Calculations on a free-standing 2D crystal of BiScSeTe2 (uniaxial strain of +1.2% parallel to the shortest primitive vector) with HSEsol yield an EA of 4.53 eV.